Calculated properties

Task: estimate the RPBE//rev-vdW-DF2 result for the reaction MoO2(acac)2* → MoO(acac)2* + O* on Mo(110) precovered with 9.1 CO per nm² (1.75 nm² cell, acac: acetylacetonate) (remark: the barrier may be too high, as the path starts above the reactants' lowest state; it binds differently on the clean surface).
Answer: change in apparent activation energy relative to the clean surface, both measured from the gas phase 3.97 eV

Q: What does r²SCAN+rVV10//rev-vdW-DF2 give for H2O2* → 2 OH* on Cl-precovered Rh(111) (6.0 Cl/nm²) (1.01 nm² cell) (remark: the same calculation in rev-vdW-DF2 missed its lab check on clean surfaces' barriers; the saddle has no imaginary mode on a rigid slab; the saddle is mainly another motion than the bond's breaking; the slab's lower magnetic state isn't used; the clean surface's value is doubtful)?
A: The change in apparent activation energy relative to the clean surface, both measured from the gas phase is 0.00 eV.